{"formula": "*RhCl3 → *RhCl2 + *Cl on Rh(111) predosed with boron to 23.8 atoms nm⁻²", "case": "surface cell area 1.01 nm²", "xc": "harmonic transition-state theory on r2SCAN+rVV10//rev-vdW-DF2", "remark": "the same calculation in rev-vdW-DF2 missed its lab check on clean surfaces' barriers; the surface itself rearranges; the layer rearranges into a lower form than its reference; an adsorbed state may be short-lived; it may split as it lands; the layer has a lower arrangement that the search missed; the saddle has no imaginary mode on a rigid slab; counts from the reactant's rearranged layer; the saddle is mainly another motion than the bond's breaking; the slab's lower magnetic state isn't used; may be too fast, as any rise to the separated fragments isn't counted", "log10 of the forward rate constant in s⁻¹ (200 °C)": 12.1, "log10 of the forward rate constant in s⁻¹ (300 °C)": 12.2, "log10 of the forward rate constant in s⁻¹ (400 °C)": 12.2}
{"formula": "decomposition of adsorbed CHCH(CH)O to adsorbed CHCHO and adsorbed CH on the Ir(100) surface", "xc": "harmonic transition-state theory on r2SCAN+rVV10//rev-vdW-DF2", "remark": "the same calculation in rev-vdW-DF2 missed its lab check on barriers", "log10 of the forward rate constant in s⁻¹ (200 °C)": 8.2, "log10 of the forward rate constant in s⁻¹ (300 °C)": 9.1, "log10 of the forward rate constant in s⁻¹ (400 °C)": 9.8, "log10 of the backward rate constant in s⁻¹ (300 °C, per site at unit coverages)": -5.0}